Calculated properties

Q: What does r²SCAN give for the 119Sn Mössbauer effect in Sn3HfLa in P63/mmc?
A: The δ(Sn) relative to CaSnO3 or SnO2 is 1.94 mm/s, the Mössbauer quadrupole splitting of tin is 0.65 mm/s, the principal EFG component V_zz at the Sn site is 6.82 ×10²¹ V/m² and the quadrupole asymmetry parameter for tin is 1.

Q: What does r²SCAN give for CaZnGa2Al in I-4m2?
A: The reflectance at 450 nm is 56 %, the reflectance at 550 nm is 57 %, the reflectance at 633 nm is 50 % and the reflectance at 650 nm is 50 %.

Task: estimate the r²SCAN result for Ni3Zn7 in C2/m.
Answer: V/N 12.4 A^3/atom

Q: What does r2SCAN+U shifted to the HSE06 gap give for SnMnO4 in I41md?
A: The n_o(589 nm) is 2.52 and the index of refraction along c at a wavelength of 589 nm is 2.58.

Q: What does r²SCAN give for Cu2Li7N3 in R-3m?
A: The theoretical smallest direct band-gap energy E_g,dir is 0.77 eV.

Task: estimate the r2SCAN+U shifted to the HSE06 gap result for ZrCrBa2O6 in I4/mmm.
Answer: long-wavelength limit of the optical refractive index n_∞ 2.23, ε_∞ 4.98, refractive index at 589 nm 2.36, direct absorption edge (α = 1 μm⁻¹) 2.42 eV, theoretical E_onset − E_g 0.63 eV and direct absorption edge (α = 10 μm⁻¹) 3.34 eV

Task: estimate the r²SCAN result for Ag4MgLa3 in P4/mmm.
Answer: average QTAIM charge of La 1.30 e, average QTAIM charge of Mg 1.35 e and average QTAIM charge of Ag -1.31 e

Task: estimate the r²SCAN result for Ga2AgMg3Y3 in P-62m.
Answer: average QTAIM charge of Y 1.52 e, average QTAIM charge of Mg 1.32 e, average QTAIM charge of Ag -3.19 e and average QTAIM charge of Ga -2.68 e